crystal	case	functional	remark	share of surface-reflected electrons that conserve k∥	probability of electron reflection into another band
L10 TiAl(111) with one adsorbed H atom per cell	111 Å² surface cell	r2SCAN meta-GGA	not checked against measurements	0.81	0.04